We ran r2SCAN+rVV10 on borazine adsorbed on α-cristobalite SiO2(101) with 4.9 single silanols per nm² (molecular adsorption, coverage 0.61 nm⁻²) and found that its deformation energy of the surface is 0.08 eV, its deformation energy of the adsorbate is 0.02 eV, its interaction energy of the deformed adsorbate and surface is -0.65 eV and its nonlocal dispersion term of the adsorption energy is -0.25 eV.